Simulation summary

DFT-r2SCAN gives Zr$_6$SiSb$_2$ (space group P-62m) a H$_2$ mass uptake (step 1) of 0.49 %.